Computed values

Compound & Symmetry & System & Theory & Remark & Result \\
\hline
MgZnSi2Sb2As2 & C2 & - & PET-OMAD-S (machine-learned potential) & - & bulk elastic modulus 56 GPa \\
cubic SnF$_{3}$ & #225 & - & HSE06 & - & computed E$_{g}$^dir 4.906 eV \\
SrCaPdGa & Amm2 & (110) surface, 10.7 Å film & PBEsol & - & work function 3.10 eV \\
hexagonal IrZn$_{15}$ & #187 & - & r2SCAN+SOC & - & density of electronic states g(E) within roughly 0.4 eV on either side of the Fermi level 0.222 states/eV per atom \\
tetragonal Zr$_{4}$NiGe & #97 & (100) slab, d$_{slab}$ = 9.7 Å & r²SCAN & - & density of electronic states g(E) within roughly 0.2 eV on either side of the Fermi level 1.166 states/eV per atom \\
tetragonal MnFe$_{3}$Co$_{3}$Pt & #99 & point defect Cu$_{\mathrm{Mn}}$, 1 out of 4 & PBEsol & not the ground state & energy of substitution 0.12 eV \\
orthorhombic CdHg$_{4}$STe$_{4}$ & #44 & (100) slab, d$_{slab}$ = 6.8 Å & r²SCAN & - & E$_{vac}$ − E$_{VBM}$ 5.27 eV \\
Rh4Ni & I4/mmm & (001) surface, 18.2 Å film & PBEsol & - & surface energy γ 2.90 J/m² \\
La3GaO & P4/mmm & - & HSE06 & - & density of electronic states g(E) within roughly 0.4 eV on either side of the Fermi level 0.719 states/eV per atom \\
triclinic CuZn$_{3}$InS$_{5}$ & #1 & point defect Cl$_{\mathrm{S}}$ (site 2 of 10), 5% Cl doping & r²SCAN & - & computed largest gap near E$_{F}$ 0.527 eV; computed gap between the highest occupied and lowest unoccupied levels 0.250 eV \\
tetragonal BaZn$_{2}$AsSb & #129 & (100) slab, d$_{slab}$ = 7.3 Å & PBEsol & - & surface energy γ 0.53 J/m² \\
rhombohedral Mg$_{3}$Au$_{2}$Ag$_{2}$ & #166 & (0001) slab, d$_{slab}$ = 20.1 Å & LDA & - & work function 3.95 eV \\
1T-TaS$_{2}$ & #164 & - & HISS & - & density of electronic states g(E) within roughly 0.4 eV on either side of the Fermi level 0.343 states/eV per atom \\
monoclinic BaWO$_{4}$ & #11 & (001) slab, d$_{slab}$ = 14.6 Å & r²SCAN & - & conduction band minimum below the vacuum level 3.48 eV \\
trigonal InSnO$_{3}$ & #162 & - & BLYP & - & average volume per atom 18.8 Å^3/atom \\
rhombohedral LuOBr & #166 & two-dimensional structure, 1L & r2SCAN+D4 & - & orientationally averaged effective hole mass (harmonic average) 1.424 m₀ \\
tetragonal CaMgBi & #139 & (100) slab, d$_{slab}$ = 9.0 Å & r2SCAN+SOC & doubtful: it includes the strain energy of another functional's geometry & surface energy γ 0.74 J/m² \\
monoclinic Sr$_{3}$Pd$_{2}$Ge$_{4}$ & #12 & - & PBEsol & - & density of electronic states g(E) within roughly 0.2 eV on either side of the Fermi level 0.444 states/eV per atom; G$_{VRH}$ 28.50 GPa; modulus of elasticity (Hill average) 74.01 GPa; Poisson's ratio ν$_{H}$ in the Hill approximation 0.298; longitudinal wave velocity of the polycrystalline aggregate 4.101 km/s; transverse sound velocity v$_{t}$ of the polycrystalline aggregate 2.199 km/s \\
tetragonal InTe & #140 & (101) slab, d$_{slab}$ = 8.1 Å & MACE-MPA-0 (machine-learned potential) & - & surface energy γ 0.30 J/m² \\
monoclinic ordered NaCl$_{0.8}$Br$_{0.2}$ & #12 & - & r²SCAN & doubtful & orientationally averaged effective hole mass (harmonic average) 1.587 m₀ \\
monoclinic Pd$_{3}$Ag$_{8}$ & #12 & (100) slab, d$_{slab}$ = 8.6 Å & mBEEF & - & work function 4.33 eV \\
rhombohedral BaPdAgZn & #160 & (11$\bar{2}$0) slab, d$_{slab}$ = 4.5 Å & r²SCAN & - & surface energy γ 0.74 J/m² \\
orthorhombic Au$_{3}$InBiSb & #38 & - & r²SCAN & - & average volume per atom 24.0 Å^3/atom \\
cubic PtN$_{2}$ & #205 & point defect Mo$_{\mathrm{Pt}}$, 1 out of 16 & r2SCAN+D3(BJ) & doubtful: the moment doesn't fit the electron count, so bands are partly filled on this k-mesh & total magnetization of the cell 2.438 μ_B; largest atomic spin magnetic moment 1.605 μ_B \\